a bilayer of BiTeCl (Te-Bi-Cl from the bottom) on BiTeCl (Cl-Bi-Te from the bottom) midway between AcB CaB and AcB AbC stacking, sites lettered from the bottom, anions in capitals by r²SCAN+rVV10 (remark: not checked against measurements) → energy relative to AcB CaB stacking 21.21 meV per unit cell, van der Waals gap (distance between facing atomic planes) 3.472 Å